Calculated properties

[HSE06 with spin-orbit coupling where it matters, averaged at 300 K, over all directions] HgIn2O4 (space group Fd-3m), carriers: holes: HSE06 mean hole effective mass mh* = 4.57 m₀